DFT results

Q: What does PET-MAD-S 1.6 (machine-learned potential) give for BeZnPb<sub>2</sub>SbPAs<sub>2</sub> (P1)?
A: The bulk modulus K is 56 GPa.

Q: What does DFT (PBEsol) give for CoSnCl<sub>2</sub>F<sub>4</sub> (P-1)?
A: The bulk modulus K is 26 GPa.

Q: What does PBEsol0+SOC give for Zn<sub>2</sub>Si<sub>2</sub>PSb<sub>3</sub> (C2)?
A: The bulk modulus K is 69 GPa.

Task: estimate the DFT (PBEsol) result for HfTi2Rh2NiAl3 (Amm2).
Answer: bulk modulus K 165 GPa

Q: What does MACE-MPA-0 (machine-learned potential) give for Hf2ZrTaN4 (P3m1)?
A: The bulk modulus K is 282 GPa.

Task: estimate the PET-MAD-S 1.6 (machine-learned potential) result for In2ZrF6 (C2/m).
Answer: bulk modulus K 13 GPa

Q: What does SG4 give for BeZnS2 (I-42d)?
A: The bulk modulus K is 88 GPa.

Task: estimate the DFT (PBEsol) result for triclinic RbCdSbBr3Cl3 (P1).
Answer: bulk modulus K 12 GPa

Task: estimate the DFT-LDA result for HfZrPtS6 (P3m1).
Answer: bulk modulus K 55 GPa

Task: estimate the PET-MAD-S 1.6 (machine-learned potential) result for In<sub>3</sub>Ga<sub>2</sub>As<sub>5</sub> (Imm2).
Answer: bulk modulus K 57 GPa

Task: estimate the DFT (PBEsol) result for InAl<sub>3</sub>AsSb<sub>3</sub> (Amm2).
Answer: bulk modulus K 54 GPa

Task: estimate the PET-OMAD-S (machine-learned potential) result for AuPd2Zn (P4/mmm).
Answer: bulk modulus K 167 GPa

Task: estimate the DFT (PBEsol) result for CsBrCl2 (R-3m).
Answer: bulk modulus K 13 GPa

Q: What does DFT (PBEsol) give for TaCu<sub>2</sub>Al (P4/mmm)?
A: The bulk modulus K is 168 GPa.

Q: What does DFT (PBEsol) give for Sc4NS3 (Cmmm)?
A: The bulk modulus K is 123 GPa.

Q: What does DFT (PBEsol) give for KSnAlF6 (P1)?
A: The bulk modulus K is 21 GPa.

Q: What does PET-OMat-S (machine-learned potential) give for LiAu5Al (P4/mmm)?
A: The bulk modulus K is 100 GPa.

Task: estimate the DFT (PBEsol) result for HfMoTi<sub>2</sub>N<sub>4</sub> (Pmmm).
Answer: bulk modulus K 300 GPa

Task: estimate the PET-MAD-S 1.6 (machine-learned potential) result for Ag2Zn2AlGaS6 (P1).
Answer: bulk modulus K 67 GPa

Task: estimate the DFT (PBEsol) result for CaCu<sub>2</sub>In (Fm-3m).
Answer: bulk modulus K 72 GPa

Q: What does MACE-MPA-0+D3(BJ) (machine-learned potential) give for Be<sub>2</sub>C<sub>3</sub> (Pnnm) (remark: doubtful: it relaxed to a cell whose proportions differ from the given one's by over 8%)?
A: The bulk modulus K is 164 GPa.

Q: What does HSE06 hybrid DFT give for HfRhNiSn (F-43m)?
A: The bulk modulus K is 182 GPa.

Task: estimate the DFT (PBEsol) result for Ca<sub>4</sub>NPTe (Cmcm).
Answer: bulk modulus K 56 GPa

Task: estimate the DFT (PBEsol) result for ZnAlGaSe<sub>2</sub>STe (P1).
Answer: bulk modulus K 42 GPa